{"formula": "bare Ti(0001)", "case": "O atom (in C4MoO4; bonded to C, and to 3 Ti of the surface; one of 3 alike) of reacted Mo(CO)6 (split into C4MoO4 (on Ti), C (on Ti), O (on Ti) and CO (on Ti)), coverage 0.84 per nm²", "xc": "PBEsol ΔSCF on r²SCAN+rVV10 geometries", "remark": "not checked against measurements; other products may be lower", "O 1s XPS chemical shift (work function of the adsorbate-free surface added) from O bound to C in gas-phase molybdenum hexacarbonyl [eV]": -3.00}
{"formula": "cyclo[CCCH2CH2CCCH2CH]* + O* → cyclo[CCCH2CH2CCCHCH]* + OH* on Ir(100)", "xc": "RPBE//rev-vdW-DF2", "E_a relative to separately adsorbed reactants [eV]": 1.08}